Calculated properties

When Ca1 O3 Pt1 (P6₃22) is calculated with r²SCAN (remark: doubtful), the electron effective mass is 1.80 m_0. We ran v2-sregTM on Fe1 H6 Mg1 Rb2 (P3̄m1) and found that its electron effective mass is 1.45 m_0. We ran AK13 on Al3GaO4 (C2) (remark: doubtful) and found that its electron effective mass is 0.87 m_0. When an atomically thin sheet of Ga1 Hg1 I1 Te1 (P3m1) (1 layer) is calculated with rVV10, the electron effective mass is 0.12 m_0. When half-Heusler TiIrAs (F-43m) is calculated with r²SCAN-L, the electron effective mass is 0.22 m_0. When F12 Ni1 V2 (P1̄) is calculated with LDA+U (remark: doubtful), the electron effective mass is 6.87 m_0. We ran MS-PBEl on As1 Li2 S3 Se1 Tl1 (Cm) and found that its electron effective mass is 0.94 m_0. We ran TM on Au1 S3 Th1 Tl1 (Cmcm) and found that its electron effective mass is 0.68 m_0. When Al2 As2 Ga3 N3 (C2) is calculated with MS-PBEl, the electron effective mass is 0.12 m_0. When Mg2 S1 Se4 Te1 Zn4 (Cm) is calculated with PBEsol, the electron effective mass is 0.13 m_0. When Cd1 Cu2 S1 Si1 Te3 (Pc) is calculated with r²SCAN, the electron effective mass is 0.13 m_0. When Nb2 O5 (Pbam) is calculated with PBEsol (remark: doubtful), the electron effective mass is 0.72 m_0. Measurements on Nb2 O5 (α) find an electron mass of 4 m_e (oxygen-deficient, n-type, Seebeck effect). When Au2 Cs3 P2 Rb1 (Pm) is calculated with PBEsol, the electron effective mass is 0.38 m_0. When Al2 Ga2 In1 P5 (Cm) is calculated with MS0 (remark: doubtful), the electron effective mass is 0.37 m_0. We ran AM05 on Hg1 Na2 Se4 Sn1 (I4̄) and found that its electron effective mass is 0.22 m_0. When an atomically thin sheet of Ge1 I2 (P6₃mc) (1 layer) is calculated with MS0, the electron effective mass is 0.25 m_0. We ran r²SCAN on HfSnS4 (Imma) and found that its electron effective mass is 0.24 m_0. When Cd1 Cl1 O2 Sb1 (P2₁/m) is calculated with r²SCAN, the electron effective mass is 0.72 m_0. We ran N12 on SrAg2Te2 (P-3m1) and found that its electron effective mass is 0.09 m_0. When Cd2 S3 Se1 Zn2 (R3m) is calculated with LDA, the electron effective mass is 0.11 m_0. We ran PBEsol on Cd1 Hg1 Mg2 Se1 Te3 (P1) and found that its electron effective mass is 0.11 m_0. When Cs2NaMnH6 (P-3m1) is calculated with MS0, the electron effective mass is 1.47 m_0. We ran r²SCAN on MgAg2GeS4 (I-4) and found that its electron effective mass is 0.22 m_0. When a sheet of UB2O6 (C2/c) (2 layers) is calculated with r²SCAN+D4 (remark: doubtful), the electron effective mass is 7.61 m_0.